With r2SCAN, we obtain for NbN in Fm-3m, no. 225 (uniaxial tension along [111] superimposed on a constant hydrostatic pressure of 4 GPa, other stress components relaxed, stress and strain relative to the hydrostatic state) (remark: in r2SCAN the structure is unstable, or nearly so, even before it's strained) a Nb-N bond length (most elongated bond of this type) under a tensile strain of 0% of 2.197 Å, a Nb-N bond length (most elongated bond of this type) under a tensile strain of 1% of 2.198 Å, a Nb-N bond length (most elongated bond of this type) under a tensile strain of 2.5% of 2.201 Å, a Nb-N bond length (most elongated bond of this type) under a tensile strain of 5% of 2.207 Å, a Nb-N bond length (most elongated bond of this type) under a tensile strain of 7.5% of 2.213 Å and a Nb-N bond length (most elongated bond of this type) under a tensile strain of 10% of 2.220 Å.